First-principles data

Calculations on the (100) surface of arsenopyrite-type RuSbTe (terminated by Te over Ru, from the bulk band edges) with r2SCAN yield an ionization potential of 5.44 eV.

With r2SCAN, we obtain for the (110) surface of antiperovskite CuCo₃N (terminated by a half layer of Co over CoCuN) a work function of 4.57 eV.

With r2SCAN, we obtain for a vacancy–N defect pair (V_O–N_O) in cubic Y₂O₃ (remark: N_O–v_O(+5) may not be converged) a binding energy (positive if they attract) (N_O(+3) + v_O(+2) → N_O–v_O(+5)) of -1.25 eV.

Calculations on the (101) surface of orthorhombic FeTe₂ (terminated by Te over Fe, from the bulk band edges) with HSE06 yield an ionization potential of 4.75 eV.

Calculations on the (001) surface of GaPd₄Mg₃ in #139 (terminated by a half layer of MgGa over 2 Pd) with r2SCAN yield a tensile surface stress averaged over directions of 1.7 N/m.

Calculations on S vacancy in SrAl2S4 in Fddd (site 32h at 0.0 0.25 0.67) with r2SCAN with HSE06 band edges (remark: further charges may be stable) yield a zero phonon line (electron capture at charge +2) of 2.41 eV, a relaxation energy (electron capture at charge +2) of 1.52 eV, a mean phonon energy (electron capture at charge +2) of 13 meV, a lower bound on the Huang Rhys factor (electron capture at charge +2) of 113.6, a classical barrier to nonradiative capture (electron capture at charge +2) of 0.13 eV and an emission peak if radiative (electron capture at charge +2) of 0.90 eV.

Calculations on a neutral U vacancy in RbUO2(NO3)3 in R-3c (U-rich) with r2SCAN yield a formation energy of 15.62 eV.

Calculations on substitutional F on the Te site (F_Te) in ZnCu₂SiTeS₃ in #8 (in the growth environment that most promotes this defect) with r2SCAN with HSE06 band edges (remark: further charges may be stable) yield a formation energy with Fermi level in mid gap of 1.51 eV.

Calculations on substitutional Zr on the Er site (Zr_Er) in Ag₂ErTbSe₄ in #35 with r2SCAN with HSE06 band edges (remark: further charges may be stable) yield a zero phonon line (hole capture at charge 0) of 1.21 eV, a relaxation energy (hole capture at charge 0) of 0.23 eV, a mean phonon energy (hole capture at charge 0) of 20 meV, a lower bound on the Huang Rhys factor (hole capture at charge 0) of 11.2, a classical barrier to nonradiative capture (hole capture at charge 0) of 1.06 eV and an emission peak if radiative (hole capture at charge 0) of 0.98 eV.

With r2SCAN, we obtain for the (101̄0) surface of Zn₅Sr in #191 (terminated by a half layer of SrZn over Zn) an outer atoms move out from slab middle (Sr) of -0.07 Å and an outer atoms move out from slab middle (Zn) of -0.27 Å.

Calculations on HfBa₃F₁₀ in #63 with r2SCAN with HSE06 band edges (remark: only lower bounds) yield a p type limit above valence band of 1.08 eV and a n type limit below conduction band of 1.41 eV.

Calculations on the (101̄0) surface of ScYO₃ in #194 (terminated by ScO₂ over Y₂O₂) with r2SCAN yield a filled surface states above valence top of 0.17 eV, an empty surface states below conduction bottom of 0.27 eV and a tensile surface stress averaged over directions of 1.6 N/m.

With r2SCAN+rVV10 with HSE06 band edges, we obtain for antisite Te on the Ge sublattice (Te_Ge) in Ag₂GeTe₂S in #36 (in the growth environment that most promotes this defect) (remark: further charges may be stable) a formation energy with Fermi level in mid gap of 0.77 eV.

With r2SCAN, we obtain for the (001) surface of Magnéli phase W₁₀O₂₉ (terminated by WO over O) an outer atoms move out from slab middle (W) of -0.06 Å and an outer atoms move out from slab middle (O) of 0.36 Å.

With HSE06, we obtain for a vacancy on the S sublattice (V_S) in YPSe₃S in #2 (remark: further charges may be stable) a transition level above valence band (+1/0) of 0.73 eV and a transition level below conduction band (+1/0) of 1.42 eV.

Calculations on substitutional As on the Si site (As_Si) in rhombohedral Ca₃SiO₅ (Wyckoff site 3a, x = 0, y = 0, z = 0.44) with HSE06 (remark: further charges may be stable; The perfect crystal gains by a distortion that a defect or a carrier set off in another calculation, so it is probably unstable at 0 K, and these numbers are for the undistorted form) yield a transition level above valence band (+1/-1) of 3.12 eV, a transition level below conduction band (+1/-1) of 1.70 eV, a transition level above valence band (-1/-3) of 4.52 eV and a transition level below conduction band (-1/-3) of 0.30 eV.

With r2SCAN+rVV10, we obtain for PdAg₃Br₈ in #166 an exfoliation energy of 13.7 meV/Å², an exfoliation energy of 62 meV/atom, an exfoliation energy from a better stacking of 15.8 meV/Å² and a layer states at Fermi level of 0.48 per eV per atom.

Calculations on FeCl₂ in #12 with HSE06 yield a calculated layer band gap of 3.18 eV.

With r2SCAN, we obtain for the random-alloy phase of LaₓY₁₋ₓPtAl (x = 0.75) in #62 a mixing energy of 8.6 meV/atom, an interaction parameter of 0.137 eV per shared site, a density of 9.09 g/cm³ and a volume above Vegard's law of 0.1 %.

With r2SCAN, we obtain for the (111) surface of AlZrCo₂ in #225 (terminated by a half layer of Co over Al) a work function of 4.10 eV.

Calculations on substitutional Si on the B site (Si_B) in ScInB₂O₆ in #148 (in the growth environment that most promotes this defect) with r2SCAN with HSE06 band edges yield a formation energy with Fermi level in mid gap of 1.78 eV.

Calculations on the (001) surface of Pt₂ErSi₂ in #139 (terminated by Er over Si) with r2SCAN yield a work function of 2.76 eV.

With r2SCAN+U, we obtain for the (101̄0) surface of hexagonal MnK₂F₆ (terminated by a half layer of K over F) a moment within spheres of topmost atoms (Mn) of 2.48 μB.

Calculations on substitutional C on the O site (C_O) in ZrP₂O₇ in #58 (2c site at fractional coordinates (0, 0.5, 0), growth optimized for forming this defect) with r2SCAN with HSE06 band edges (remark: further charges may be stable; The perfect crystal gains by a distortion that a defect or a carrier set off in another calculation, so it is probably unstable at 0 K, and these numbers are for the undistorted form) yield a formation energy with Fermi level in mid gap of 3.39 eV.